crystal	space group	case	theory	remark	result
Cl in place of one Ti atom in the top plane of the Si/Ti-terminated C54-TiSi2(131) surface	-	axes a < b < c, Cl relaxes off the site	rev-vdW-DF2	this method missed its lab check on pure metals; metastable, as the impurity lies lower away from the site; reference state: a host atom moved far off its site; reference state: metastable, as a structure with a displaced host atom lies lower	E_seg (vs. equivalent site 4.6 Å deep, negative when this site is preferred) -4.55 eV
aluminium arsenide (AlAs)	F-43m, no. 216	arsenic replacing aluminum at the intrinsic stacking fault on the (111) plane, defect charge of 0	HSE06 on r2SCAN geometries	not checked against measurements	ΔE_seg (site adjacent to the fault plane, nearest position, negative = segregation favored) -0.139 eV
platinum (Pt)	Fm-3m, no. 225	ruthenium replacing platinum at the intrinsic stacking fault on the (111) plane	RPBE on r2SCAN geometries	not checked against measurements; this method finds another magnetic state	ΔE_seg (site adjacent to the fault plane, nearest position, negative = segregation favored) 0.017 eV; E_seg at the most stable site near the fault, negative for binding -0.027 eV
InAs	F-43m	interstitial Cu at the intrinsic stacking fault on (111), charge +1	r2SCAN (VASP)	not checked against measurements; uncertain by about 0.005 eV from the potential step across the fault	minimum segregation energy over sites in the planar fault, for the side of the polar fault on which the defect has the lower energy, negative if bound to the fault -0.021 eV
scandium trialuminide (Al3Sc)	Pm-3m, no. 221	Mn_Al at the (111) CTB	PBEsol on r2SCAN geometries	not checked against measurements; this method finds another magnetic state	ΔE_seg (site adjacent to the fault plane, nearest position, negative = segregation favored) -0.090 eV
Ti_Co in CoSi(100) (Co/Si-terminated, site depth 0.1 Å)	-	-	BEEF-vdW on rescaled rev-vdW-DF2 geometries	the same calculation in rev-vdW-DF2 missed its lab check on pure metals	E_seg (vs. equivalent site 4.3 Å deep, negative when this site is preferred) -1.07 eV
carbon (C)	Fd-3m, no. 227	bismuth replacing carbon at the intrinsic stacking fault on the (111) plane, defect charge of +1	HSE06 on r2SCAN geometries (VASP)	not checked against measurements	ΔE_seg (site adjacent to the fault plane, nearest position, negative = segregation favored) -0.866 eV
elemental tantalum (Ta)	Im-3m, no. 229	Te_Ta at the (112) CTB, after shear displacement parallel to the boundary plane, starting from the ideal structure	RPBE on r2SCAN geometries	not checked against measurements; the reference site may not be converged	ΔE_seg (site adjacent to the fault plane, nearest position, negative = segregation favored) -0.162 eV
GaN	P63mc	interstitial Na at the I2 stacking fault on (0001), charge +1	DFT-r2SCAN	not checked against measurements	minimum segregation energy over sites in the planar fault, for the side of the polar fault on which the defect has the lower energy, negative if bound to the fault 0.958 eV; dopant segregation energy at the most favorable site near the fault, taken from the side of the polar fault with the lower dopant energy, negative values meaning segregation is favored 0.008 eV
Ru	P63/mmc	Si on Ru's site at the I2 stacking fault on (0001)	RPBE on r2SCAN geometries	not checked against measurements	ΔE_seg (site adjacent to the fault plane, nearest position, negative = segregation favored) -0.317 eV
germanium (Ge)	Fd-3m, no. 227	Si_Ge at the (111) extrinsic stacking fault, defect charge of 0	r2SCAN (VASP)	not checked against measurements	ΔE_seg (site adjacent to the fault plane, nearest position, negative = segregation favored) -0.009 eV
cadmium(II) telluride (CdTe)	F-43m, no. 216	Ag_Cd at the (111) CTB, rotational twin, charge state -1	PBEsol on r2SCAN geometries	not checked against measurements	dopant segregation energy at the site closest to the fault plane, taken from the side of the polar fault with the lower dopant energy, negative values meaning segregation is favored 0.009 eV; dopant segregation energy at the most favorable site near the fault, taken from the side of the polar fault with the lower dopant energy, negative values meaning segregation is favored 0.001 eV
tantalum disilicide (TaSi2)	P6_222, no. 180	Sb_Si at the (0001) stacking fault, fault vector 1/6[2-1-10]	PBEsol on r2SCAN geometries	not checked against measurements	ΔE_seg (site adjacent to the fault plane, nearest position, negative = segregation favored) -0.204 eV; E_seg at the most stable site near the fault, negative for binding -0.481 eV
SiC	F-43m	N on C's site at the coherent twin boundary on (111), a rotation twin, charge +1	DFT-r2SCAN	not checked against measurements	dopant segregation energy at the site closest to the fault plane, taken from the side of the polar fault with the lower dopant energy, negative values meaning segregation is favored 0.037 eV; dopant segregation energy at the most favorable site near the fault, taken from the side of the polar fault with the lower dopant energy, negative values meaning segregation is favored 0.012 eV
metallic silver (Ag)	Fm-3m, no. 225	manganese replacing silver at the intrinsic stacking fault on the (111) plane	RPBE on r2SCAN geometries	not checked against measurements	ΔE_seg (site adjacent to the fault plane, nearest position, negative = segregation favored) 0.005 eV
elemental rhodium (Rh)	Fm-3m, no. 225	O interstitial at the (111) intrinsic stacking fault	PBEsol on r2SCAN geometries	not checked against measurements	E_seg at the most favorable fault site, negative for attraction to the fault 0.005 eV; E_seg at the most stable site near the fault, negative for binding -0.036 eV